Simulation summary

formula & system & theory & remark & enthalpy at 298 K relative to the separated reactants [kJ/mol] \\
\hline
post-reaction complex of the ligand exchange Sn(CH3)4 + BH3 → SnH(CH3)3 + BH2CH3 in the gas phase & spin multiplicity 1 & ωB97M-V//ωB97X-D3(BJ) & not checked against measurements & -70.3 \\
the reactant complex of the gas-phase protolysis SiHCl2OH + H2O → SiCl2(OH)2 + H2 & singlet & PW6B95-D3(BJ)//ωB97X-D3(BJ) & not checked against measurements & -27.2 \\
the reactant complex of the gas-phase oxidative addition Pt(CH3)2(CO) + HI → PtH(CH3)2I(CO) & singlet & r2SCAN-D4//ωB97X-D3(BJ) & not checked against measurements & -54.7 \\
reactant complex of the gas-phase abstraction Al(CH3CH(CH3)O)(CH3)2 + O → Al(CH3CH(CH2)O)(CH3)2 + OH & triplet spin state & PW6B95-D3(BJ)//ωB97X-D3(BJ) & not checked against measurements & -154.8 \\
pre-reactive complex of the abstraction AlCl3 + GeH3 → AlCl2 + GeH3Cl in the gas phase & doublet spin state & r2SCAN-D4//ωB97X-D3(BJ) & not checked against measurements & -47.5 \\
product complex of the gas-phase ligand exchange Ni(dmap)2 + Si2H6 → NiH(dmap) + CH3N(CH3)CH2CH(CH3)OSiH2SiH3 & singlet; dmap: 1-dimethylamino-2-propoxide & PBE0-D3(BJ)//ωB97X-D3(BJ) & not checked against measurements & -15.6 \\
the reactant complex of the gas-phase protolysis Nb(CH3)3Cl2 + HCOOH → Nb(HCOO)(CH3)2Cl2 + CH4 & singlet & PBE0-D3(BJ)//ωB97X-D3(BJ) & not checked against measurements & -29.4 \\
reactant complex of the gas-phase insertion ScCp2Cl + SiF2 → Sc(SiClF2)Cp2 & spin multiplicity 1 & ωB97M-V//ωB97X-D3(BJ) & not checked against measurements & -99.6 \\